[GGA-PBEsol] Ce2PdRh5B2 (I4/mmm): formation energy per atom = -0.70 eV atom⁻¹
[r²SCAN] MgPt4ZnZr2 (R-3m, No. 166), R-3m chemical order, 50% hetero-pairs: formation energy per atom = -0.93 eV atom⁻¹
[HSE] Ta2Pd2GeSi (Pmc21): formation energy per atom = -0.64 eV atom⁻¹
[HSE] As2Au2NaRb3 (Pm, No. 6): formation energy per atom = -0.50 eV atom⁻¹
[r²SCAN] AgCu4Ir3 (Cm, No. 8): formation energy per atom = 0.20 eV atom⁻¹
[r²SCAN] PSiZr3 (Cmcm, No. 63): formation energy per atom = -1.04 eV atom⁻¹
[r²SCAN] MgZn3STe3 (R3m): formation energy per atom = -0.71 eV atom⁻¹
[MS-B86bl] AsMg6Pd8Sb (P2/m, No. 10) (remark: doubtful: it includes the strain energy of another functional's geometry): formation energy per atom = -0.68 eV atom⁻¹
[r²SCAN] Nb6MoPd (I4/mmm): formation energy per atom = -0.09 eV atom⁻¹
[SevenNet-l3i5+D3(BJ) (machine-learned potential)] C10H8N2O2Se (P-1): formation energy per atom = -0.07 eV atom⁻¹
[GGA-PBEsol] CuSbSr (P6_3/mmc, No. 194): formation energy per atom = -0.71 eV atom⁻¹
[r2SCAN+rVV10] CPb5Si8 (R3m, No. 160) (remark: doubtful: it includes the strain energy of another functional's geometry): formation energy per atom = 0.50 eV atom⁻¹
[HSE] Ag4Cu4Ni (I4/mmm, No. 139): formation energy per atom = 0.14 eV atom⁻¹
[MACE-MPA-0 (machine-learned potential)] Br3RbYb (Pm-3m, No. 221): formation energy per atom = -2.13 eV atom⁻¹
[RPA@r2SCAN] Ag2CuSn (P4/mmm): formation energy per atom = 0.05 eV atom⁻¹
[GGA-PBEsol] CaF6W (Fm-3m, No. 225): formation energy per atom = -2.86 eV atom⁻¹